1. Lu4B3C4 [P2/m], neutral lutetium vacancy (11-fold site), 44-atom supercell, elemental reference states: OFR2 (remark: doubtful: it includes the strain energy of another functional's geometry) defect formation energy 6.14 eV
2. PtSnGe [F-43m], arsenic dopant on a germanium site, 1/8 substitution: DFT-PBEsol substitution energy 0.35 eV
3. MoV5Si2 [P-4m2], titanium dopant on a vanadium site (site 1 of 2), 1/20 substitution: DFT-HSE06 density of states within about 0.4 eV of the Fermi level 0.789 states/eV per atom
4. ZnPtBa [P6_3/mmc], neutral barium vacancy, 24-atom supercell, elemental reference states: DFT-HSE06 (remark: doubtful: it includes the strain energy of another functional's geometry) defect formation energy 2.78 eV
5. MnS5F [P1], two-dimensional (2D) nanosheet, layer number N = 1: r²SCAN+rVV10 (remark: doubtful) work function 5.60 eV
6. FrCsMn2Br6 [P-6m2]: MS1 (remark: not the ground state; doubtful: it includes the strain energy of another functional's geometry) energy of formation -1.47 eV per atom
7. dicobalt triselenide, film, in (0001) orientation,, about 10 Å thick, with manganese in place of the outermost cobalt: DFT-HSE06 spin polarisation near the Fermi level 91.42 %
8. IrV3 [Fm-3m], (110)-oriented surface, d_slab = 10.5 Å: vdW-DF-cx density of states within about 0.2 eV of the Fermi level 0.954 states/eV per atom
9. IrAsTe [P2_13], (001)-oriented surface, d_slab = 9.2 Å: PET-OMAD-S (machine-learned potential) surface energy 1.14 J/m²
10. Ga5P4Sb [Cm]: DFT-PBEsol calculated band gap 0.74 eV
11. AuSb2S2 [P-1], Cd substituting for Au, 1 in 6: r²SCAN+rVV10 substitution energy 0.31 eV
12. hexagonal digallium trisulfide, aluminum dopant on a gallium site (site 2 of 2), 1/12 substitution: PET-OMat-S (machine-learned potential) substitution energy -0.97 eV